TaNaSi2N4 (P63/mmc, No. 194)
functional: r2SCAN
V/N: 10.5 Å^3/atom

CsCl-type PdCa(211) surface
functional: r2SCAN
γ_surf: 0.80 J m⁻²

GaCu2BS4(100) surface (Pna21, No. 33)
functional: r2SCAN
γ_surf: 0.38 J m⁻²

Ta2Mn3O8 (C2/c, No. 15), temperature: 300
functional: r²SCAN+U
Γ_4ph/Γ_total of heat-carrying phonons at 300 K (r2SCAN+U, BTE): 7.2 %
MFP above which phonons contribute half of κ_L at 300 K from the Boltzmann transport equation with r²SCAN+U: 23.9 nm

SnNiO3 (R-3, No. 148)
functional: HSE06
HSE06 Raman shift of the most intense line: 649 cm-1
absolute Raman efficiency of the dominant line above 50 cm⁻¹ at the HSE06 level: 288.5 10⁻⁹ per cm and steradian
HSE06 differential Raman cross section per unit volume summed over all non-LO lines above 50 cm⁻¹: 402.7 10⁻⁹ per cm and steradian
strongest-peak-to-total Raman area ratio A_peak/A_total (HSE06): 72 %
HSE06 maximum zone-center phonon frequency without the non-analytical term correction: 649 cm-1

TiAlSbO6 (P42nm, No. 102)
functional: HSE06
computed VBM–CBM gap: 3.36 eV

SiS2 (I-42d, No. 122)
functional: an optimally tuned hybrid (PBE-based)
computed difference between the minimum direct gap and the fundamental gap with the optimally tuned hybrid functional: 0.02 eV
tuned amount of Fock exchange in the short range: 33.4 %
WF spread Ω for the orbital used to tune the hybrid: 1.91 Å²

Fe2GeO5 (Imm2, No. 44)
functional: r²SCAN+U
incompressibility: 133 GPa

TiFe5O9 (Cc, No. 9)
functional: r2SCAN
incompressibility: 201 GPa

TiMgSb2O8 (Cmmm, No. 65)
functional: r2SCAN
incompressibility: 191 GPa

BiLiSe2 (Fd-3m, No. 227)
functional: r2SCAN
ion-clamped dielectric constant: 10.45
lowest zone-center optical phonon frequency: 38 cm-1
frequency of the highest optical mode at the Γ point (LO–TO splitting included): 255 cm-1
average frequency of the IR-active modes: 58 cm-1

AuMgLuS3 (R3m, No. 160)
functional: HSEsol, of the electrons alone, at long wavelengths
refractive index anisotropy (Δn): 0.172
RI: 2.200